First-principles data

With DFT-HSE06, we obtain for GaAlTe2 (space group P63mc) a calculated direct gap Eg^dir of 1.68 eV and a calculated energy gap including spin-orbit interaction of 1.13 eV.
Calculations on ScFeRh2 (space group Fm-3m) with DFT-r2SCAN yield a rigidity modulus of 75 GPa and a Young's modulus (Y) of 197 GPa.